With r²SCAN+rVV10, we obtain for tetragonal CaSbTe₂ (P4/mmm) a width of the hyperbolic region of 0.00 eV and an average interband dielectric loss factor ε″ over the 800–2500 nm band of 3.2.
Calculations on hexagonal Zr₄C₂SbTe (P6̄m2) with DFT (r2SCAN) yield a width of the hyperbolic region of 0.00 eV and an average interband dielectric loss factor ε″ over the 800–2500 nm band of 34.
Calculations on tetragonal SrPt₂CuAl intermetallic (I4̄m2) with DFT (r2SCAN) yield a width of the hyperbolic region of 0.00 eV and an average interband dielectric loss factor ε″ over the 800–2500 nm band of 26.
Calculations on Pt4CuZn8 (Pmm2) with DFT (r2SCAN) yield a width of the hyperbolic region of 0.00 eV and an average interband dielectric loss factor ε″ over the 800–2500 nm band of 44.
With r²SCAN+rVV10, we obtain for rhombohedral Ac₂Rh intermetallic (R3̄m) a width of the hyperbolic region of 0.00 eV and an average interband dielectric loss factor ε″ over the 800–2500 nm band of 23.
Calculations on trigonal barium lanthanum telluride BaLa₂Te₃ (P3̄m1) with r²SCAN+rVV10 yield a width of the hyperbolic region of 0.19 eV and an average interband dielectric loss factor ε″ over the 800–2500 nm band of 11.
With DFT (r2SCAN), we obtain for tetragonal cerium magnesium palladium phosphide CeMgPd₅P₂ (P4/mmm) a width of the hyperbolic region of 0.00 eV and an average interband dielectric loss factor ε″ over the 800–2500 nm band of 40.
Calculations on Rh4CuIn3 (P4/mmm) with DFT (r2SCAN) yield a width of the hyperbolic region of 0.00 eV and an average interband dielectric loss factor ε″ over the 800–2500 nm band of 26.